DFT results

Calculations on V_O+Cl near the interface of the HfO2/SiO2/Si(001) stack (0.1 Å into amorphous SiO2 from interface 1, the upper Si(001) face against SiO2) with HSE06 hybrid DFT (remark: one site in one model; the passivant doesn't stay bonded at the defect; its depth differs with its charge; not checked against measurements) yield a binding energy of Cl relative to a free Cl atom (positive if bound), charge state -1 before and after binding of 6.43 eV, an Eb vs. free Cl atom (EF = EV of Si, positive if bound) of 3.30 eV, an E_bind (isolated Cl atom reference, EF = EV + Eg/2 of Si, > 0 if bound) of 3.87 eV and a binding energy Eb with respect to a free Cl atom (EF at the Si CBM, Eb > 0 if bound) of 4.43 eV.